Computed values

With r2SCAN, we obtain for B2 NiMn [Pm-3m] a M_tot per cell of 76.31 μ_B and a maximum spin magnetic moment on a single atom of 3.855 μ_B.
With EAM (force field), we obtain for the (100) surface of W6Mo [Fmmm] (7.9 Å film) a γ_surf of 2.92 J/m².
Calculations on manganese-site iron in βII-Li2MnSiO4 (on 1 of 4 sublattice sites) with AM05 yield a M_tot per cell of 19 μ_B and a maximum spin magnetic moment on a single atom of 3.908 μ_B.
Calculations on Zn2SeO3 [Pn-3m] with MACE-MPA-0 (machine-learned potential) yield a frequency of the highest optical mode at Γ in the computed cell of 348.8 cm^-1.
With r2SCAN, we obtain for aluminum-site thallium in Fe2Al3Si [Fd-3m] (on 1 of 12 sublattice sites) a ΔE_sub of 2.40 eV.
Calculations on Hf2Zr5TaON7 [P1] (large pair separation) with SCAN+rVV10 yield a near-Fermi-level density of states (DOS, window half-width ≈ 0.4 eV) of 0.302 states/eV per atom.
With HSE06, we obtain for a (001) slab of Pd8Al (around 8 angstroms thick, outermost aluminum swapped out for gallium) a vacuum work function of 5.01 eV.
Calculations on Br substituting for S (site 6 of 7) in NbW3S7Se [P3m1] (1 in 21) with r²SCAN+D3(BJ) yield a near-Fermi-level density of states (DOS, window half-width ≈ 0.4 eV) of 0.286 states/eV per atom.